DFT results

Formula & Space group & Case & observed & Theory & net magnetization [Bohr magnetons per atom] \\
\hline
VRuO$_{3}$ & #161 & - & - & DFT-PBE & 0.20 \\
NbMo2ReS8 & P3m1 & -3% biaxial strain in the (0001) plane & - & rev-vdW-DF2 & 0.00 \\
Mn$_{2}$CsP$_{2}$ & #139 & - & - & MS2 & 0.80 \\
CdCoO2 & R-3m & - & - & DFT-HSE06 & 0.75 \\
Ag$_{2}$PtCeMg$_{4}$ & #166 & -1.5% [11$\bar{2}$0] uniaxial strain & - & DFT-PBEsol & 0.13 \\
Fe6SnAs & P-6m2 & -1% biaxial strain in the (0001) plane & - & DFT-PBE & 1.78 \\
antiperovskite Ni$_{2}$Fe$_{2}$N & #123 & +2.4% (001) biaxial strain, out-of-plane dimension fixed & - & DFT-PBEsol & 1.27 \\
β-FeB & - & under biaxial strain of +0.8% in the (001) plane & unstrained FeB (FeB type, Pnma): saturation moment per atom 0.56 μB (bulk magnetic measurements) & BLYP & 0.57 \\
VAsBr & #65 & - & - & DFT-PBE & 0.00 \\
NiPtCo$_{2}$ & #65 & -2.25% [001] uniaxial strain, lateral dimensions fixed & - & vdW-DF-C09 & 1.07 \\
B2 PdMn & - & under biaxial strain of +1.5% in the (001) plane & - & WC & 0.00 \\
VMnK$_{2}$F$_{8}$ & #13 & - & - & PBE+U & 0.50 \\
CrPCl & #187 & under 4 GPa pressure & - & DFT (LDA) & 0.71 \\
CoAl & Pm-3m & on the lattice of RuAl & - & DFT-PBE & 0.10 \\
LuCo3Ag2 & P6/mmm & - & - & DFT-PBEsol & 0.68 \\
MoFe$_{2}$Sr$_{5}$O$_{10}$ & #139 & - & - & DFT-r2SCAN & 0.57 \\